First-principles data

With DFT-r2SCAN, we obtain for the (101) face of Be12Mo in I4/mmm, no. 139 (Be-terminated, with 4 Be beneath) a vacuum work function of 4.78 eV.